Relaxed structures from a DFT study of these cases:
- an Al vacancy with added H near the interface of amorphous Al2O3 on amorphous InGaZnO4
- an Al vacancy near the interface of amorphous Al2O3 on amorphous InGaZnO4

They can include metastable forms and reference structures, such as a clean host or a free molecule. Learned potentials proposed many of the starting structures, and made any amorphous part.

A periodic cell (Al51Ga20In20O158Zn20, charge -1, net moment 2 μB), relaxed in r2SCAN:
269
Lattice="11 0 0 0 11 0 0 0 25.6374" pbc="T T T"
O 7.586 9.483 0.233
O 0.282 9.914 0.236
Ga 8.285 3.745 0.292
In 2.574 3.943 0.489
Zn 6.87 0.237 0.62
O 5.717 7.177 0.641
Zn 3.595 0.524 0.684
O 8.971 5.327 1.043
Ga 5.695 5.294 1.077
In 10.957 6.132 1.146
In 3.588 7.518 1.076
O 1.394 7.709 1.113
In 9.421 9.094 1.088
O 5.873 3.233 1.168
O 3.839 5.391 1.308
O 3.082 2.201 1.615
O 9.055 2.659 1.588
Zn 10.961 2.872 1.634
O 3.357 9.762 1.556
O 0.406 0.957 1.729
Zn 1.488 9.636 1.827
O 5.645 0.314 2.168
O 0.912 4.446 2.174
O 9.684 7.504 2.523
Ga 5.811 2.086 2.556
O 8.851 10.512 2.605
O 6.408 5.559 2.862
Zn 8.453 5.78 2.902
Ga 10.43 0.295 3.13
O 4.373 7.715 3.084
Ga 2.881 2.002 3.414
In 4.381 9.901 3.42
Zn 8.839 2.829 3.505
O 0.459 9.702 3.496
O 1.131 6.691 3.679
O 7.156 1.968 3.816
O 4.623 2.67 3.878
Ga 10.801 7.936 3.945
Zn 5.018 4.694 4
Ga 1.342 4.835 3.96
O 2.954 0.32 4.093
O 9.29 4.539 4.21
Zn 2.949 7.1 4.276
In 6.11 7.367 4.286
O 10.075 1.497 4.447
O 1.669 2.959 4.359
O 6.173 9.452 4.376
In 7.618 10.942 4.395
O 3.213 5.16 4.554
O 7.982 6.944 5.028
Zn 1.678 10.142 5.01
O 3.058 8.815 5.129
Ga 5.719 2.373 5.512
O 6.189 4.179 5.525
Zn 0.089 2.769 5.634
O 10.729 8.07 5.737
O 0.795 4.815 5.844
O 8.93 10.165 5.824
In 8.275 5.011 5.934
O 6.673 0.931 6.082
O 5.114 6.782 6.082
In 2.752 3.958 6.319
O 4.115 2.261 6.542
Zn 0.328 6.464 6.693
In 8.77 8.226 6.671
O 0.998 10.667 6.758
In 3.98 8.267 6.93
In 9.943 0.401 7.142
Zn 2.763 0.842 7.08
O 9.709 2.531 7.125
O 1.459 2.466 7.164
Zn 5.625 5.328 7.36
O 9.452 6.246 7.36
O 4.205 10.353 7.354
O 1.84 7.548 7.571
O 7.446 4.447 7.767
O 7.017 8.773 7.758
Ga 0.929 9.148 7.845
In 6.379 10.819 7.793
O 3.943 4.458 7.973
O 10.187 8.935 8.431
O 8.354 0.387 8.546
In 8.01 2.581 8.547
Ga 4.32 2.688 8.531
O 6.002 1.928 8.664
In 0.207 3.076 8.763
Zn 8.533 5.558 8.999
O 4.217 8.258 9.034
O 3.278 1.139 9.069
O 10.868 1.01 9.278
O 5.915 6.008 9.26
Ga 3.877 10.147 9.276
O 1.97 9.69 9.352
O 9.429 3.878 9.65
Zn 2.291 7.502 9.552
In 6.332 8.069 9.595
O 5.653 10.433 9.861
Zn 1.59 0.507 9.951
O 1.599 3.965 9.995
Ga 9.988 7.989 10.058
O 8.354 7.092 10.191
O 4.431 3.374 10.4
Ga 4.688 5.235 10.367
O 0.475 6.974 10.36
In 9.312 0.305 10.53
Zn 5.941 1.369 10.578
O 7.875 1.852 10.703
O 3.193 6.357 10.784
Ga 2.75 3.061 11.187
O 9.793 9.423 11.259
O 2.048 1.422 11.554
In 1.124 5.391 11.614
In 9.049 3.223 11.722
O 6.046 8.282 11.703
O 3.548 9.325 11.786
Ga 4.318 7.464 11.948
Zn 7.415 6.532 12.043
O 5.378 5.816 12.051
O 5.203 1.041 12.294
O 10.935 3.664 12.27
Zn 5.345 10.099 12.329
O 10.056 1.033 12.459
O 2.697 4.226 12.598
O 8.05 4.792 12.621
Ga 0.861 1.233 12.914
Ga 9.913 9.034 13.072
Ga 2.401 9.126 13.242
O 8.459 7.827 13.265
O 0.624 8.306 13.347
Zn 4.283 4.864 13.459
O 3.333 7.37 13.488
O 0.355 5.667 13.619
Ga 5.86 1.957 13.692
O 7.719 2.176 13.703
O 1.567 10.756 13.78
O 5.765 3.756 14.015
Al 0.035 3.985 14.076
O 6.359 10.08 14.125
Al 7.655 4.007 14.165
O 0.798 2.36 14.322
Ga 7.208 8.466 14.416
O 9.597 10.103 14.539
Al 0.588 7.039 14.598
In 9.296 1.211 14.748
O 9.412 3.615 14.811
O 3.103 9.248 15.087
Al 3.628 7.516 15.307
O 5.815 7.503 15.319
O 5.312 1.41 15.416
O 4.075 5.696 15.361
O 7.33 5.071 15.546
Al 1.925 10.477 15.529
O 1.935 6.764 15.646
Al 6.211 10.904 15.706
O 3.034 3.37 15.787
O 10.38 7.546 15.804
O 0.663 4.249 15.937
Al 2.417 5.035 16.044
Al 5.718 5.727 16.034
Al 1.372 2.496 16.055
O 8.062 8.637 16.134
Al 9.768 9.195 16.126
O 7.853 0.379 16.209
O 2.226 0.982 16.292
Al 4.564 2.758 16.435
O 0.475 9.786 16.352
O 10.537 1.881 16.547
Al 9.773 3.573 16.642
O 5.545 9.709 16.82
O 5.551 4.125 16.997
Al 6.596 8.193 17.014
O 8.037 2.846 17.198
O 9.021 5.141 17.191
O 3.877 7.666 17.261
Al 7.292 4.443 17.446
O 6.551 6.435 17.518
Al 7.875 1.213 17.77
O 2.443 5.229 17.812
Al 4.181 9.298 17.832
O 2.74 10.179 17.755
O 4.247 1.881 17.924
O 1.528 2.604 18.038
Al 2.61 1.044 18.145
Al 0.998 9.617 18.053
Al 2.683 6.88 18.327
O 10.306 3.555 18.481
O 1.323 7.965 18.517
O 10.133 9.146 18.473
O 6.473 0.554 18.631
Al 10.86 1.804 18.584
Al 1.136 4.31 18.665
O 0.847 0.228 18.808
O 9.292 0.856 18.759
O 6.857 8.545 18.757
O 0.114 5.756 18.949
Al 9.422 5.065 19.24
Al 7.22 6.781 19.182
Al 10.661 7.462 19.241
O 7.485 4.759 19.28
O 8.948 6.853 19.396
Al 5.098 1.527 19.459
O 4.574 9.333 19.618
Al 9.46 10.336 19.637
Al 6.392 9.996 19.786
O 3.288 0.907 19.918
O 3.448 6.748 19.92
O 1.894 4.237 20.337
O 0.434 1.94 20.421
O 5.99 2.804 20.435
O 5.956 6.403 20.381
O 7.99 10.246 20.533
Al 0.984 0.224 20.689
Al 6.177 4.623 20.736
Al 4.851 7.773 20.739
O 2.06 9.755 20.822
O 5.546 0.363 20.863
Al 3.746 10.473 20.927
O 9.77 4.694 20.951
Al 2.953 5.483 21.044
O 0.103 7.512 20.978
O 10.456 10.375 21.052
Al 1.301 2.997 21.47
O 6.202 8.799 21.466
O 4.378 4.581 21.612
Al 6.594 1.668 21.8
Al 0.046 5.803 21.785
Al 1.656 8.183 21.753
O 3.613 8.244 21.997
O 1.816 6.292 22.129
Al 7.595 9.63 22.135
O 8.266 2.334 22.235
O 7.194 4.853 22.278
Al 8.867 4.18 22.386
O 1.007 0.486 22.509
O 2.698 2.463 22.5
O 0.451 3.982 22.631
O 3.854 10.919 22.738
Al 10.615 10.252 22.846
Al 4.145 3.39 22.9
O 6.978 0.111 22.998
O 9.066 9.089 22.979
O 5.617 2.43 23.1
O 9.797 5.959 23.08
Al 2.474 0.859 23.302
O 0.771 8.871 23.265
O 5.028 6.44 23.587
Al 4.147 7.908 23.626
Al 6.582 5.761 23.684
Al 5.338 10.82 23.706
Al 9.284 7.475 23.758
Al 8.705 1.715 23.856
O 10.006 0.53 24.168
O 9.315 3.539 24.184
O 7.582 7.171 24.176
Al 0.103 3.932 24.32
O 5.365 9.124 24.251
O 4.064 3.5 24.671
O 2.829 8.04 24.751
O 2.161 0.533 24.964
Al 5.716 2.665 24.993
Al 1.046 8.398 25.004
O 6.69 4.602 25.068
O 5.176 0.835 25.155
O 7.496 1.949 25.155
O 1.003 5.144 25.204
O 10.264 7.677 25.227
Al 6.571 8.222 25.198
O 0.576 2.572 25.336
Al 0.455 0.741 25.5

A periodic cell (Al51Ga20In20O158Zn20, net moment 3 μB), relaxed in r2SCAN:
269
Lattice="11 0 0 0 11 0 0 0 25.6374" pbc="T T T"
O 7.594 9.477 0.232
O 0.287 9.914 0.242
Ga 8.294 3.732 0.313
In 2.578 3.944 0.498
Zn 6.911 0.234 0.671
Zn 3.558 0.533 0.677
O 5.723 7.175 0.655
Ga 5.702 5.291 1.081
O 8.982 5.312 1.066
In 3.592 7.511 1.078
O 1.403 7.714 1.12
In 9.428 9.093 1.083
O 5.871 3.219 1.179
In 10.963 6.133 1.152
O 3.847 5.384 1.314
O 3.088 2.195 1.63
O 9.068 2.647 1.618
Zn 10.973 2.877 1.644
O 3.367 9.79 1.574
O 0.4 0.957 1.752
Zn 1.491 9.639 1.835
O 0.932 4.45 2.167
O 5.801 0.284 2.313
O 9.673 7.51 2.521
Ga 5.831 2.099 2.58
O 8.835 10.549 2.56
O 6.412 5.54 2.869
Zn 8.461 5.779 2.928
Ga 10.41 0.292 3.147
O 4.352 7.697 3.084
Ga 2.872 2.009 3.429
Zn 8.877 2.824 3.535
O 0.441 9.703 3.491
In 4.337 9.882 3.459
O 1.109 6.694 3.672
O 7.171 2.046 3.852
O 4.621 2.671 3.888
Ga 10.782 7.942 3.945
Zn 5.009 4.687 3.988
Ga 1.351 4.848 3.958
O 2.939 0.336 4.128
O 9.345 4.532 4.231
Zn 2.924 7.103 4.266
In 6.085 7.332 4.298
In 7.481 10.924 4.262
O 1.653 2.98 4.353
O 6.095 9.403 4.444
O 10.107 1.449 4.539
O 3.219 5.168 4.561
O 7.97 6.908 5.016
Zn 1.643 10.156 5.02
O 3.015 8.821 5.112
Ga 5.717 2.395 5.52
Zn 0.117 2.872 5.645
O 6.175 4.209 5.55
O 10.703 8.09 5.734
O 8.832 10.123 5.674
O 0.831 4.868 5.864
In 8.308 4.994 5.948
O 6.633 0.912 6.027
O 5.081 6.789 6.104
In 2.773 4.021 6.361
O 4.118 2.312 6.564
In 8.747 8.233 6.646
Zn 0.325 6.509 6.714
O 0.917 10.72 6.736
In 9.843 0.504 6.813
In 3.937 8.288 6.918
Zn 2.741 0.884 7.069
O 9.705 2.625 7.081
O 1.478 2.515 7.175
Zn 5.647 5.34 7.345
O 4.176 10.376 7.323
O 9.447 6.249 7.362
O 1.804 7.624 7.574
O 7.016 8.78 7.747
In 6.394 10.82 7.748
O 7.441 4.454 7.779
Ga 0.866 9.227 7.861
O 3.97 4.489 8.036
O 8.413 0.424 8.411
O 10.143 8.919 8.435
In 8.028 2.582 8.546
Ga 4.337 2.685 8.543
O 6.018 1.919 8.656
In 0.208 3.087 8.771
Zn 8.538 5.558 9.006
O 4.197 8.284 9.025
O 3.287 1.144 9.069
O 5.907 6.034 9.243
Ga 3.872 10.179 9.236
O 10.907 1.076 9.335
O 1.952 9.725 9.35
Zn 2.259 7.561 9.549
In 6.318 8.095 9.58
O 9.421 3.878 9.661
O 5.668 10.42 9.822
Zn 1.607 0.536 9.986
O 1.604 3.984 10.003
Ga 9.964 7.98 10.049
O 8.331 7.087 10.195
Ga 4.628 5.238 10.276
In 9.35 0.277 10.442
O 4.431 3.374 10.406
O 0.461 6.983 10.358
Zn 5.968 1.328 10.563
O 7.9 1.795 10.67
O 3.172 6.378 10.752
Ga 2.751 3.076 11.19
O 9.779 9.419 11.247
O 2.09 1.434 11.594
In 1.093 5.403 11.603
In 9.057 3.161 11.728
O 6.024 8.258 11.694
O 3.54 9.325 11.796
Ga 4.29 7.465 11.919
O 5.363 5.793 12
Zn 7.42 6.515 12.022
O 5.222 1.026 12.278
O 10.936 3.67 12.266
Zn 5.324 10.085 12.361
O 10.054 1.041 12.456
O 2.71 4.272 12.589
O 8.064 4.777 12.597
Ga 0.86 1.23 12.917
Ga 9.904 9.028 13.055
Ga 2.388 9.12 13.246
O 8.447 7.818 13.252
O 0.618 8.299 13.341
Zn 4.297 4.891 13.442
O 3.343 7.349 13.48
O 0.353 5.666 13.619
Ga 5.86 1.964 13.671
O 7.718 2.185 13.687
O 1.554 10.749 13.786
O 5.769 3.774 13.973
Al 0.039 3.985 14.074
O 6.352 10.07 14.123
Al 7.67 4.014 14.154
O 0.826 2.375 14.313
Ga 7.207 8.457 14.414
O 9.589 10.094 14.523
Al 0.589 7.036 14.598
In 9.291 1.202 14.734
O 9.417 3.61 14.803
O 3.098 9.236 15.078
Al 3.635 7.508 15.303
O 5.814 7.498 15.319
O 5.317 1.421 15.398
O 4.082 5.685 15.356
O 7.334 5.067 15.538
Al 1.924 10.469 15.532
O 1.94 6.758 15.641
Al 6.208 10.906 15.7
O 3.037 3.368 15.792
O 10.383 7.541 15.808
O 0.661 4.245 15.941
Al 2.417 5.03 16.044
Al 5.724 5.721 16.033
Al 1.379 2.49 16.052
O 8.063 8.632 16.129
Al 9.766 9.191 16.104
O 7.851 0.381 16.199
O 2.231 0.975 16.291
Al 4.563 2.751 16.439
O 0.468 9.78 16.352
O 10.544 1.874 16.537
Al 9.786 3.566 16.633
O 5.547 9.709 16.819
O 5.559 4.117 16.99
Al 6.599 8.19 17.014
O 8.051 2.843 17.196
O 9.039 5.132 17.206
O 3.884 7.659 17.26
Al 7.301 4.437 17.441
O 6.563 6.427 17.516
O 2.738 10.165 17.748
Al 7.88 1.208 17.766
O 2.436 5.226 17.813
Al 4.186 9.292 17.835
O 4.254 1.867 17.922
O 1.532 2.593 18.04
Al 2.614 1.032 18.145
Al 0.995 9.607 18.053
Al 2.69 6.876 18.327
O 10.316 3.555 18.48
O 1.319 7.951 18.514
O 10.137 9.136 18.491
O 6.482 0.55 18.635
Al 10.866 1.794 18.582
Al 1.149 4.292 18.674
O 0.854 0.219 18.81
O 9.299 0.848 18.755
O 6.865 8.538 18.758
O 0.124 5.743 19.002
Al 7.22 6.773 19.184
Al 10.657 7.46 19.231
O 7.489 4.749 19.282
Al 9.416 5.045 19.262
O 8.954 6.84 19.409
Al 5.105 1.52 19.461
O 4.579 9.326 19.62
Al 9.461 10.332 19.644
Al 6.399 9.988 19.79
O 3.292 0.901 19.919
O 3.453 6.74 19.92
O 1.905 4.222 20.342
O 0.436 1.933 20.421
O 5.988 2.796 20.448
O 5.957 6.392 20.382
O 7.993 10.246 20.545
Al 0.992 0.214 20.688
Al 6.175 4.613 20.745
Al 4.856 7.767 20.742
O 2.076 9.751 20.831
O 5.547 0.353 20.866
Al 3.763 10.476 20.936
O 9.761 4.667 20.97
Al 2.964 5.47 21.041
O 0.115 7.495 20.979
O 10.468 10.351 21.052
Al 1.309 2.981 21.477
O 6.208 8.789 21.466
O 4.38 4.572 21.627
Al 6.589 1.652 21.812
Al 0.043 5.76 21.807
Al 1.681 8.192 21.769
O 3.62 8.226 22.006
O 1.808 6.293 22.107
Al 7.594 9.622 22.145
O 8.259 2.32 22.247
O 7.185 4.842 22.291
Al 8.847 4.154 22.399
O 1.007 0.482 22.506
O 2.705 2.45 22.503
O 0.474 3.985 22.637
O 3.865 10.912 22.757
Al 4.15 3.375 22.915
Al 10.617 10.247 22.851
O 6.978 0.102 23.014
O 9.071 9.079 22.98
O 5.613 2.399 23.123
O 9.8 5.955 23.087
Al 2.474 0.849 23.302
O 0.777 8.866 23.265
O 5.028 6.428 23.607
Al 4.159 7.902 23.637
Al 6.583 5.752 23.701
Al 5.344 10.819 23.742
Al 9.285 7.468 23.768
Al 8.701 1.702 23.867
O 10.007 0.522 24.172
O 9.318 3.53 24.186
O 7.585 7.162 24.186
Al 0.105 3.929 24.326
O 5.372 9.116 24.26
O 4.066 3.482 24.685
O 2.834 8.042 24.756
O 2.147 0.531 24.963
Al 5.718 2.648 25.018
Al 1.052 8.397 25.01
O 6.698 4.594 25.086
O 5.192 0.813 25.216
O 7.506 1.943 25.177
O 1.007 5.144 25.203
O 10.274 7.673 25.23
Al 6.577 8.217 25.209
O 0.572 2.57 25.347
Al 0.445 0.741 25.512

A periodic cell (Al51Ga20In20O158Zn20, charge -1, net moment 2 μB), relaxed in r2SCAN:
269
Lattice="11 0 0 0 11 0 0 0 25.6374" pbc="T T T"
O 7.594 9.494 0.221
O 0.298 9.935 0.243
Ga 8.285 3.745 0.332
In 2.572 3.955 0.507
O 5.718 7.177 0.624
Zn 6.938 0.251 0.698
Zn 3.562 0.545 0.687
Ga 5.701 5.299 1.087
O 8.983 5.326 1.06
In 3.594 7.525 1.064
O 1.412 7.731 1.109
In 9.432 9.11 1.078
O 5.884 3.23 1.175
In 10.968 6.152 1.164
O 3.847 5.397 1.3
O 3.105 2.21 1.631
O 9.067 2.653 1.615
O 3.372 9.799 1.564
Zn 10.969 2.895 1.659
O 0.407 0.978 1.755
Zn 1.497 9.646 1.843
O 0.945 4.463 2.158
O 5.811 0.3 2.322
O 9.674 7.527 2.512
O 8.823 10.588 2.518
Ga 5.823 2.118 2.583
O 6.414 5.542 2.861
Zn 8.464 5.803 2.932
Ga 10.403 0.301 3.138
O 4.353 7.701 3.069
Ga 2.869 2.023 3.431
Zn 8.881 2.834 3.54
O 0.432 9.713 3.485
In 4.328 9.884 3.462
O 1.103 6.704 3.65
O 7.166 2.077 3.852
O 4.617 2.691 3.891
Ga 10.777 7.952 3.947
Zn 5.01 4.705 3.996
Ga 1.343 4.86 3.96
O 2.935 0.347 4.119
O 9.379 4.545 4.207
In 7.464 10.933 4.236
O 1.638 2.991 4.335
Zn 2.919 7.113 4.252
In 6.09 7.339 4.299
O 6.086 9.408 4.441
O 10.104 1.456 4.53
O 3.216 5.181 4.557
O 7.987 6.906 4.992
Zn 1.64 10.168 5.018
O 3.016 8.831 5.099
Ga 5.729 2.407 5.518
Zn 0.129 2.889 5.646
O 6.182 4.226 5.553
O 8.834 10.106 5.61
O 10.72 8.1 5.736
O 0.84 4.886 5.864
In 8.345 4.995 5.935
O 6.642 0.916 6.013
O 5.086 6.793 6.103
In 2.786 4.055 6.375
O 4.129 2.335 6.562
In 8.75 8.242 6.632
In 9.831 0.511 6.737
Zn 0.339 6.522 6.728
O 0.919 10.739 6.731
In 3.939 8.299 6.912
Zn 2.743 0.9 7.059
O 9.717 2.634 7.06
O 1.497 2.532 7.162
Zn 5.673 5.344 7.33
O 4.182 10.393 7.314
O 9.456 6.259 7.354
O 1.821 7.639 7.569
O 7.017 8.796 7.734
In 6.398 10.835 7.745
O 7.457 4.454 7.766
Ga 0.871 9.242 7.85
O 3.995 4.504 8.054
O 8.438 0.413 8.376
O 10.151 8.913 8.421
In 8.057 2.572 8.52
Ga 4.355 2.687 8.534
O 6.039 1.923 8.634
In 0.246 3.091 8.769
Zn 8.548 5.556 8.987
O 4.208 8.305 9.025
O 3.285 1.163 9.067
O 5.92 6.041 9.22
Ga 3.876 10.202 9.223
O 1.959 9.732 9.345
O 10.915 1.113 9.404
Zn 2.271 7.577 9.548
O 9.45 3.886 9.626
In 6.332 8.104 9.564
O 5.656 10.462 9.84
Zn 1.611 0.531 10.004
O 1.681 3.943 10.004
Ga 9.991 7.949 10.018
Ga 4.638 5.232 10.249
O 8.343 7.077 10.176
O 0.484 6.941 10.319
In 9.345 0.229 10.415
O 4.489 3.359 10.4
Zn 5.979 1.376 10.566
O 7.924 1.781 10.646
O 3.195 6.383 10.749
Ga 2.814 3.02 11.2
O 9.828 9.384 11.224
O 2.132 1.388 11.626
In 1.178 5.382 11.581
In 9.136 3.138 11.655
O 6.016 8.299 11.654
O 3.523 9.326 11.823
Ga 4.313 7.487 11.905
O 5.411 5.806 11.96
Zn 7.425 6.476 11.977
O -0.001 3.638 12.224
O 5.19 1.089 12.278
Zn 5.308 10.127 12.316
O 10.056 1.047 12.479
O 8.103 4.727 12.531
O 2.813 4.24 12.575
Ga 0.875 1.199 12.929
Ga 9.933 8.902 13.012
O 8.402 7.784 13.177
O 0.669 8.223 13.278
Ga 2.382 9.102 13.27
Zn 4.346 4.964 13.44
O 3.424 7.316 13.492
O 0.492 5.602 13.59
Ga 5.819 2.024 13.678
O 7.673 2.137 13.663
O 1.509 10.712 13.83
Al 0.081 3.949 14.028
O 5.849 3.856 14.052
Al 7.73 3.947 14.064
O 6.31 10.036 14.086
O 0.891 2.375 14.3
Ga 7.232 8.453 14.393
O 9.563 10.018 14.429
Al 0.583 6.985 14.598
In 9.252 1.104 14.651
O 9.433 3.522 14.713
O 3.051 9.197 15.105
O 5.868 7.44 15.304
Al 3.619 7.468 15.313
O 5.255 1.405 15.373
O 4.117 5.655 15.394
O 7.565 5.164 15.462
O 10.246 7.421 15.549
O 1.955 6.719 15.635
Al 1.862 10.427 15.587
Al 6.158 10.877 15.647
O 3.009 3.355 15.81
O 0.609 4.23 15.94
Al 9.79 9.023 15.933
Al 2.405 5.019 16.036
Al 5.779 5.683 16.019
O 7.788 0.382 16.129
Al 1.344 2.474 16.051
O 8.029 8.683 16.127
O 2.198 0.959 16.314
Al 4.516 2.701 16.433
O 0.385 9.767 16.396
O 10.507 1.854 16.514
Al 9.721 3.523 16.543
O 8.519 5.081 16.612
O 5.511 9.691 16.794
O 5.606 4.051 16.919
Al 6.584 8.177 16.989
O 8.009 2.755 17.222
O 3.886 7.645 17.26
O 6.512 6.39 17.521
Al 7.854 1.101 17.733
Al 7.192 4.223 17.656
O 2.451 5.207 17.81
Al 4.153 9.285 17.818
O 2.686 10.133 17.754
O 4.213 1.869 17.947
O 1.47 2.602 18.041
Al 0.925 9.573 18.091
Al 2.559 1.003 18.159
Al 2.705 6.857 18.327
O 10.17 3.615 18.364
Al 10.805 1.812 18.541
O 1.322 7.903 18.526
O 6.444 0.507 18.626
O 9.273 0.81 18.74
Al 1.192 4.288 18.692
O 6.871 8.514 18.744
O 10.184 9.088 18.677
O 0.826 0.236 18.811
O 0.16 5.677 19.109
Al 7.227 6.76 19.144
O 7.54 4.675 19.329
O 8.973 6.725 19.27
Al 10.687 7.413 19.297
Al 9.473 4.977 19.394
Al 5.065 1.476 19.48
O 4.569 9.303 19.604
Al 9.454 10.328 19.688
Al 6.382 9.961 19.788
O 3.265 0.852 19.931
O 3.484 6.709 19.92
O 1.975 4.181 20.347
O 0.397 1.986 20.399
O 5.967 2.782 20.442
O 5.987 6.359 20.361
O 7.968 10.242 20.549
Al 0.962 0.253 20.684
Al 4.868 7.742 20.727
Al 6.144 4.598 20.81
O 2.002 9.743 20.82
O 5.532 0.329 20.873
O 0.047 7.485 21.048
Al 3.717 10.399 20.958
O 9.773 4.624 21.062
Al 2.971 5.466 21.059
O 10.423 10.451 21.106
O 6.22 8.755 21.449
Al 1.317 2.976 21.485
O 4.399 4.575 21.649
Al 6.58 1.627 21.815
Al 1.621 8.191 21.765
Al 0.069 5.776 21.862
O 3.626 8.301 21.964
O 1.843 6.314 22.119
Al 7.584 9.615 22.151
O 8.239 2.322 22.264
O 7.174 4.848 22.318
O 1.014 0.536 22.499
O 2.726 2.45 22.498
Al 8.821 4.151 22.463
O 0.544 4.014 22.661
O 3.854 10.906 22.767
Al 4.153 3.373 22.929
Al 10.614 10.282 22.873
O 6.966 0.096 23.01
O 9.064 9.09 22.991
O 5.609 2.389 23.123
O 9.803 5.944 23.135
Al 2.481 0.863 23.307
O 0.777 8.906 23.274
O 5.019 6.465 23.542
Al 4.149 7.94 23.604
Al 6.565 5.779 23.714
Al 9.287 7.479 23.776
Al 5.336 10.835 23.751
Al 8.705 1.709 23.88
O 10.014 0.54 24.186
O 9.331 3.525 24.191
O 7.58 7.18 24.18
O 5.372 9.129 24.248
Al 0.117 3.952 24.336
O 4.072 3.492 24.691
O 2.835 8.062 24.735
O 2.153 0.553 24.965
Al 5.718 2.651 25.025
Al 1.056 8.422 25.012
O 6.692 4.609 25.08
O 5.194 0.823 25.224
O 7.506 1.953 25.178
O 1.01 5.171 25.209
O 10.28 7.694 25.23
Al 6.576 8.239 25.205
O 0.583 2.592 25.355
Al 0.458 0.762 25.528
